Simulation summary

HfNb2TaC4 [No. 156] by r2SCAN+rVV10 → E_form -0.31 eV atom⁻¹
Pb2Cs2STe2 [No. 12] by DFT (LDA) (remark: doubtful: it includes the strain energy of another functional's geometry) → E_form -0.68 eV atom⁻¹
Li2CsAsBr6 [No. 148] by GAM (remark: doubtful: it includes the strain energy of another functional's geometry) → E_form -1.16 eV atom⁻¹
ZnRh2Ru [No. 119] by DFT (LDA) → E_form -0.03 eV atom⁻¹
LiYCl4 [C2/m] by r2SCAN+D3(BJ) → E_form -2.47 eV atom⁻¹
RbNCO [R3m] by SevenNet-0 (machine-learned potential) → E_form -1.06 eV atom⁻¹
Zn3CdSe3Te [No. 160] by DFT (LDA) → E_form -0.56 eV atom⁻¹
InMgF3 [Pm-3m] by DFT (LDA) → E_form -2.91 eV atom⁻¹
Sc2SnO5 [Cmc21] by r2SCAN+rVV10 → E_form -3.04 eV atom⁻¹
NaTlSe2 [P-6m2] by r2SCAN-L → E_form -0.65 eV atom⁻¹
Ta3TiMo2 [P4/mmm] by SCAN → E_form -0.11 eV atom⁻¹
Al3InPSb3 [No. 160] by PBEsol+SOC (remark: doubtful: it includes the strain energy of another functional's geometry) → E_form -0.14 eV atom⁻¹
Sn2Ni [No. 225] by DFT-HSE06 → E_form -0.19 eV atom⁻¹
VTiGe2Si2 [No. 5] by DFT (LDA) (remark: doubtful: it includes the strain energy of another functional's geometry) → E_form -0.46 eV atom⁻¹
SnMgSb2 [No. 122] by DFT-PBEsol → E_form -0.10 eV atom⁻¹
PtVO4 [No. 109] by DFT-r2SCAN (remark: not the ground state) → E_form -1.65 eV atom⁻¹
Al8Ca3Ba [No. 156] by SCAN (remark: doubtful: it includes the strain energy of another functional's geometry) → E_form -0.28 eV atom⁻¹
ZrAuGa [P63/mmc] by PET-OMat-S (machine-learned potential) → E_form -0.59 eV atom⁻¹
PtSO4 [No. 82] by DFT-PBEsol → E_form -0.87 eV atom⁻¹
In3AuTi4 [No. 123] by vdW-DF2 → E_form -0.05 eV atom⁻¹
YAuTe2 [No. 160] by HSE06+D3(BJ) → E_form -0.78 eV atom⁻¹
NbTa4 [No. 166] by DFT-HSE06 → E_form -0.01 eV atom⁻¹
CdZnSr2Ba2 [No. 38] by AM05 (remark: doubtful: it includes the strain energy of another functional's geometry) → E_form -0.14 eV atom⁻¹
NaSrRhF6 [P312] by r2SCAN-L → E_form -2.80 eV atom⁻¹